When an yttrium-for-zirconium substitution next to a scandium-for-zirconium substitution in baddeleyite (O₂Zr) (charge -1, spin 1/2, about C1 symmetry, nucleus: Sc with 7 O at 2.08 to 2.28 Å, part of the defect, 2.15 Å from the atom with the most spin) is calculated with HSE (remark: transition-metal guests' couplings missed their lab check; this charge is never the stable one), the ⁴⁵Sc HFC principal component A_ii (smallest by absolute value) is -12.7 MHz, the eigenvalue of the hyperfine matrix A(⁴⁵Sc) with the middle absolute value is -13.5 MHz, the ⁴⁵Sc A-tensor principal component of largest magnitude is -14.0 MHz and the core spin-polarisation part of the isotropic HFCC of scandium-45 is 1.59 MHz.